1. a-Al₂O₃ with an OH site density of 7.2 sites/nm², reaction OH* + PhPO3H2 → C6H6O3P* + H2O (PhPO3H2 = phenylphosphonic acid), 1.11 nm² periodic slab model: ωB97M-V//r²SCAN+rVV10 (remark: not checked against measurements; one patch of a glass that a learned potential made; the slab has a lower form) reaction energy (from the separated reactants to the adsorbed products) -2.45 eV, reaction energy (from the separated reactants to the separated products) -1.37 eV, desorption energy of the gaseous product 1.07 eV